{"formula": "G-phase Ni₁₆Zr₆Ge₇", "xc": "r2SCAN", "highest phonon frequency [cm-1]": 311, "mean phonon frequency [cm-1]": 186, "Debye temperature of the mean phonon frequency [K]": 358, "widest phonon gap [cm-1]": 0, "zero point energy [meV/atom]": 34.7, "isochoric specific heat at 298 K [J/(g K)]": 0.337}
{"formula": "Ga₆Ba₄O₁₂S", "sg": "I-43m, #217", "xc": "r2SCAN", "largest shear thickness coupling k2 [%]": 3.0, "largest clamped film e31f [C/m²]": 0.35, "largest harvesting figure [GPa]": 1.3}